First-principles data

Crystal, Space group, Case, Functional, Remark, Result
ordered InTe₀.₂₅Se₀.₆₂₅S₀.₁₂₅, -, "isolated sheet, -3% uniaxial strain in its plane, at right angles to a shortest lattice vector", MACE-MPA-0 (machine-learned potential), -, strain-induced change in total energy 4.717 meV/atom; 2D uniaxial stress σ (positive in tension) -1.351 N/m
Ba2SnTiO6, Fm-3m, -3% uniaxial strain along [110], DFT (PBEsol), -, strain-induced change in total energy 10.57 meV/atom; applied uniaxial stress (σ > 0 for tension) -8.364 GPa
CuInSTe, I212121, +3.6% shear strain between [100] and [010], PET-OMat-S (machine-learned potential), -, strain-induced change in total energy 3.427 meV/atom; stress in shear 1.184 GPa
Sb4Se3Te3, -, "sheet, +0.75% uniaxial strain along a shortest lattice vector", PET-OMat-S (machine-learned potential), -, strain-induced change in total energy 0.321 meV/atom; 2D uniaxial stress σ (positive in tension) 0.406 N/m
zinc telluride, -, -3% biaxial strain in the (110) plane, PBEsol+D3(BJ), -, strain-induced change in total energy 16.51 meV/atom; average of the two in-plane principal stresses (tension taken as positive) -3.142 GPa
CuTaS₃, Pnma, +1.2% biaxial strain in the (001) plane, PET-OMat-S+D3(BJ) (machine-learned potential), -, strain-induced change in total energy 1.951 meV/atom; average of the two in-plane principal stresses (tension taken as positive) 1.360 GPa
ordered Mg₀.₅Zn₀.₅O, P3m1, +1.2% biaxial strain in the (0001) plane, DFT (PBE), -, strain-induced change in total energy 2.028 meV/atom; average of the two in-plane principal stresses (tension taken as positive) 2.280 GPa
MgZn, P63/mmc, "+2% biaxial strain in the (0001) plane, other dimensions held", DFT (PBEsol), doubtful, strain-induced change in total energy 5.674 meV/atom
Fe₈Co₇Ni, P4/mmm, +0.5% biaxial strain in the (001) plane, EAM (force field), -, strain-induced change in total energy 0.224 meV/atom; average of the two in-plane principal stresses (tension taken as positive) 0.623 GPa
ordered In₀.₅Ga₀.₅Se, I222, -1% biaxial strain in the (001) plane, PET-MAD-S 1.6 (machine-learned potential), -, strain-induced change in total energy 1.044 meV/atom; average of the two in-plane principal stresses (tension taken as positive) -0.668 GPa
Al2PAs, R3m, +0.75% biaxial strain in the (11-20) plane, SevenNet-0+D3(BJ) (machine-learned potential), -, strain-induced change in total energy 1.112 meV/atom; average of the two in-plane principal stresses (tension taken as positive) 1.114 GPa
GaAl₂PAs₂, P3m1, +0.5% uniaxial strain along [0001], SevenNet-l3i5 (machine-learned potential), -, strain-induced change in total energy 0.194 meV/atom; applied uniaxial stress (σ > 0 for tension) 0.555 GPa
GeGa2Te4, R-3m, +2.4% biaxial strain in the (0001) plane, DFT-LDA, doubtful, strain-induced change in total energy 7.444 meV/atom
ScHf₄N₅, I4/m, -1% uniaxial strain along [110], SevenNet-l3i5 (machine-learned potential), -, strain-induced change in total energy 1.166 meV/atom; applied uniaxial stress (σ > 0 for tension) -3.217 GPa
MnCoSn₂O₆, R3, -3.6% biaxial strain in the (0001) plane, MACE-MPA-0 (machine-learned potential), -, strain-induced change in total energy 28.35 meV/atom; average of the two in-plane principal stresses (tension taken as positive) -10.40 GPa
TaW, Cmmm, "-4.5% uniaxial strain along [010], other dimensions held", MACE-MPA-0 (machine-learned potential), -, strain-induced change in total energy 52.20 meV/atom; applied uniaxial stress (σ > 0 for tension) -23.48 GPa